Simulation summary

| compound | space group | system | method | remark | result | expt. |
|---|---|---|---|---|---|---|
| 3R-MoS2 | R3m | two-dimensional structure, 3 layers | r2SCAN | doubtful | conduction band minimum below the vacuum level 4.3 eV | MoS2 (P63/mmc): electron affinity 4 eV |
| C49-TiSi2 (001) | - | 5.4 Å film | LDA | - | workfunction 4.6 eV | TiSi2 (Fddd): work function 3.95 eV |
| YScN2 | Pmmn | - | LDA | - | isotropic shear modulus μ (Hill approximation) 145.5 GPa; E_Hill 351.2 GPa; ν (Hill average) 0.207; longitudinal wave velocity of the polycrystalline aggregate 8.549 km s⁻¹; aggregate shear-wave velocity V_S 5.198 km s⁻¹; elastic-constant Debye temperature T_D 737.2 K | - |
| GeSiN2O | Cm | Ga substituting for Si, 1 in 6 | PBE | - | net spin magnetisation per cell 1 μ_B; largest atomic spin magnetic moment 0.159 μ_B | - |
| InLiO (indium lithium oxide) | P4/mmm | - | PBE | - | unit-cell parameter a 3.030 angstrom; lattice constant c 4.517 angstrom; density 5.515 g/cc; mean NN distance 2.181 angstrom; minimum interatomic distance 2.143 angstrom | - |
| diamond cubic Si | - | neutral single vacancy, 32-atom cell | WC | doubtful: the moment doesn't fit the electron count, so bands are partly filled on this k-mesh | net spin magnetisation per cell 0.664 μ_B; largest atomic spin magnetic moment 0.038 μ_B | - |
| Ga4AlP5 | Imm2 | (100) surface, 7.8 Å film | PBE | doubtful: the k-points may have missed a band edge, or a crossing of bands | conduction band minimum below the vacuum level 4.1 eV | - |
| CaPd2As2 (calcium palladium arsenide) | I4/mmm | (100)-oriented surface, 8.6 Å film | PET-OMat-S (machine-learned potential) | - | γ_surf 0.7 J m-2 | - |